Formula & System & Functional & Remark & Result \\
\hline
clean antimony-terminated silicon (001) surface, 2×1 & neutral Bi atom on Si's site, periodic surface cell, 2.36 nm² & HSE06-D3(BJ)//r2SCAN+rVV10 & r2SCAN+rVV10 missed its lab check; its electronic state is in doubt & ΔE_seg (L9 → L3, trough site between dimer rows), <0 favourable -0.18 eV; segregation energy from layer 9 to layer 4 (between dimer rows), negative if favorable -0.15 eV; energy of the atom in the sixth layer relative to the ninth layer -0.03 eV \\
clean Si(001)-2×1, with its top two layers of Ge & neutral Te atom on Si's site, 2.36 nm² cell & RPBE//r2SCAN+rVV10 & r2SCAN+rVV10 missed its lab check; may include the trapping of the dopant's carrier & ΔE_seg (L9 → L3, trough site between dimer rows), <0 favourable -0.95 eV; energy of the atom in the sixth layer relative to the ninth layer -0.16 eV \\
H-covered Ge(001)-2×1 & neutral Bi atom on Ge's site, 1.28 nm² cell & rev-vdW-DF2//r2SCAN+rVV10 & r2SCAN+rVV10 missed its lab check & ΔE_seg (L9 → L3, trough site between dimer rows), <0 favourable -0.23 eV; ΔE_seg (L9 → L3, sub-dimer-row site), <0 favourable -0.05 eV; segregation energy from layer 9 to layer 4 (between dimer rows), negative if favorable -0.18 eV; E_seg, 9th → 4th layer, under a dimer row (negative if favorable) 0.06 eV; energy of the atom in the sixth layer relative to the ninth layer -0.03 eV; E_seg(L9→L1), that site's H going to ½ H2(g), negative if favourable -1.50 eV \\